| Crystal | Symmetry | System | Functional | Remark | Result | experimental value |
|---|---|---|---|---|---|---|
| ScGa4InN6 | Cm | - | revPBE | - | CBM effective mass 0.18 m_0 | - |
| Sb2S3 | C2/m | -3% uniaxial strain along [100] | PBE+D3(BJ) | doubtful | reciprocal of the direction-averaged inverse hole effective mass 0.367 m_0 | - |
| Pb2CGe | Cm | - | SevenNet-l3i5 (machine-learned potential) | - | isotropic shear modulus μ (Hill approximation) 13.86 GPa; Young's modulus E in the Hill approximation 37.72 GPa | - |
| Rh | Fm-3m | - | DFT-PBEsol | - | electronic density of states at the Fermi level N(E_F) 1.249 states/eV per atom; average electron speed at the Fermi level 6.274 10⁵ m/s; isotropic shear modulus μ (Hill approximation) 164.0 GPa; Young's modulus E in the Hill approximation 413.1 GPa; second-order elastic constant C11 447.5 GPa; second-order elastic constant C12 205.4 GPa | shear modulus = 150 GPa (fcc), Young's modulus = 378 GPa, C11 = 413 GPa (fcc, 300 K), C12 = 194 GPa (fcc, 300 K) |